Within r2SCAN+D3(BJ), a freestanding sheet of Pt3TeS2Se3 in Cm (3 layers) (remark: doubtful) is found to have an electron affinity of 4.3 eV.